Li2MgAg3 (No. 164)
functional: PBE+D4
V/N: 16 Å³ per atom

TiTaC (No. 156)
functional: PET-OMat-S (machine-learned potential)
V/N: 14 Å³ per atom